Calculated properties

B on Si's site near the interface of pseudomorphic Si0.75Ge0.25 on Si(001), 0.7 Å into the Si from interface 1 by r²SCAN (remark: one site in one model; shallow levels aren't counted) => charge state with the lowest formation energy at every Fermi level in the Si0.75Ge0.25 gap -1 e